{"compound": "Ca2Ga2Se2S3", "space_group": "P-3m1", "method": "r2SCAN+rVV10", "average Bader volume of Ca [Å3]": 12.8, "average Bader volume of Ga [Å3]": 14.5, "average Bader volume of Se [Å3]": 34.2, "average Bader volume of S [Å3]": 31.1}
{"compound": "KSr2Cd2Sb3", "space_group": "Pnma", "method": "r2SCAN+rVV10", "average Bader volume of K [Å3]": 22.5, "average Bader volume of Sr [Å3]": 20.9, "average Bader volume of Cd [Å3]": 25.0, "average Bader volume of Sb [Å3]": 45.8}
{"compound": "IrBi2", "space_group": "P21/c", "method": "r2SCAN+rVV10", "average Bader volume of Ir [Å3]": 22.5, "average Bader volume of Bi [Å3]": 25.8}
{"compound": "RaSeF", "space_group": "C2/m", "method": "r2SCAN+rVV10", "average Bader volume of Ra [Å3]": 28.7, "average Bader volume of Se [Å3]": 34.2, "average Bader volume of F [Å3]": 15.0}